DFT results

HfTa2C3 [C2/m], +3% uniaxial strain along [010] by GGA-PBE => density of electronic states g(E) within roughly 0.4 eV on either side of the Fermi level 0.289 states/eV per atom, ΔE vs. the undeformed cell 14.78 meV per atom, uniaxial normal stress (compression negative) 13.65 GPa
Hf2WTaO8 [Cmmm], -3% biaxial strain in the (001) plane, other dimensions held by DFT-LDA => density of electronic states g(E) within roughly 0.4 eV on either side of the Fermi level 0.496 states/eV per atom, average in-plane normal stress (+ tensile, − compressive) -19.60 GPa
VGe2Sb [P3m1], at 6 GPa by r2SCAN+D3(BJ) => density of electronic states g(E) within roughly 0.4 eV on either side of the Fermi level 0.594 states/eV per atom
Pb2SnHgTe4 [Imm2] by r²SCAN (remark: doubtful) => density of electronic states g(E) within roughly 0.4 eV on either side of the Fermi level 0.217 states/eV per atom
Al3B5Sb8 [Pm] by DFT-LDA => density of electronic states g(E) within roughly 0.4 eV on either side of the Fermi level 0.233 states/eV per atom
HfWO4 [Pmn21], +2.4% biaxial strain in the (001) plane by r²SCAN => density of electronic states g(E) within roughly 0.4 eV on either side of the Fermi level 0.415 states/eV per atom
Gd2EuO3 [Imm2], +4.5% uniaxial strain along [100] by GGA-PBE => density of electronic states g(E) within roughly 0.4 eV on either side of the Fermi level 0.697 states/eV per atom, maximum spin magnetic moment on a single atom 6.590 μB, ΔE vs. the undeformed cell 11.91 meV per atom, uniaxial normal stress (compression negative) 4.241 GPa
ZrWGe2 [Pmmn] by GGA-PBEsol => density of electronic states g(E) within roughly 0.4 eV on either side of the Fermi level 0.518 states/eV per atom
VO2 [I4/mmm], spins alternating (001) planes by GGA-PBEsol => density of electronic states g(E) within roughly 0.4 eV on either side of the Fermi level 0.689 states/eV per atom, maximum spin magnetic moment on a single atom 0.130 μB, ΔE with respect to the FM-initialized state 35.78 meV per V atom
TaMo2N3 [P-3m1] by r²SCAN => density of electronic states g(E) within roughly 0.4 eV on either side of the Fermi level 0.411 states/eV per atom, energy relative to the ordered P-6m2 structure 0.631 meV per atom
TiVO4 [P21/c] by GGA-PBE => density of electronic states g(E) within roughly 0.4 eV on either side of the Fermi level 0.424 states/eV per atom, spin polarisation near the Fermi level 90.26 %, maximum spin magnetic moment on a single atom 0.942 μB
Ag2CuSn [P3m1], at 2 GPa by r²SCAN (remark: doubtful) => density of electronic states g(E) within roughly 0.4 eV on either side of the Fermi level 0.336 states/eV per atom